Calculated properties

Mg4CuGa [I422], +0.8% biaxial strain in the (110) plane by PET-OMAD-S (machine-learned potential) -> energy relative to the unstrained cell 0.572 meV/atom, mean in-plane stress, positive in tension 0.661 GPa
Li2MgZnN2 [R3m] by DFT-r2SCAN -> mean electron mass 0.22 electron masses
HfWO5 [Pm], +1% biaxial strain in the (001) plane by HSE06@PBE -> computed smallest direct gap 3.328 eV
Ir2Rh4Al3Ga3 [Pmmm], +0.8% uniaxial strain along [100] by DFT-r2SCAN -> volume 13.5 Å³ per atom